Computed values

When layered hexagonal (held flat) GaN with Ca on 16.7% of the cation sites and Hf on 16.7% of the cation sites (clamped to the wurtzite phase's (0001) plane at 0% biaxial strain, one quasi-random Ga32Ca8Hf8N48 cell) is calculated with r²SCAN+rVV10 (remark: not checked against measurements), the energy relative to the wurtzite film is 331.8 meV per formula unit. We ran r²SCAN+rVV10 on layered hexagonal (held flat) AlN with Zn on 16.7% of the cation sites and Hf on 16.7% of the cation sites (clamped to the wurtzite phase's (0001) plane at -1% biaxial strain, one quasi-random Al32Zn8Hf8N48 cell) (remark: not checked against measurements) and found that its energy relative to the wurtzite film is 383.3 meV per formula unit. When layered hexagonal (held flat) AlN with Zn on 8.33% of the cation sites and Hf on 8.33% of the cation sites (clamped to the wurtzite phase's (0001) plane at 0% biaxial strain, one quasi-random Al40Zn4Hf4N48 cell) is calculated with r²SCAN (remark: not checked against measurements), the energy relative to the wurtzite film is 362.4 meV per formula unit. We ran HSE06 on r²SCAN+rVV10 geometries on hafnium-doped, cation-deficient AlN, hexagonal BN-like polymorph with planarity enforced, 6.25% dopant and 2.08% compensating vacancies on cation sites (clamped to the wurtzite phase's (0001) plane at -1% biaxial strain, one quasi-random Al44Hf3N48 cell) (remark: not checked against measurements) and found that its energy relative to the wurtzite film is 421.0 meV per formula unit. We ran DFT-LDA on layered hexagonal phase of AlN containing magnesium at 16.7% and silicon at 16.7% of the cation sites, constrained to stay flat (clamped to the wurtzite phase's (0001) plane at +2% biaxial strain, one quasi-random Al32Mg8Si8N48 cell) (remark: not checked against measurements) and found that its energy relative to the wurtzite film is 263.0 meV per formula unit.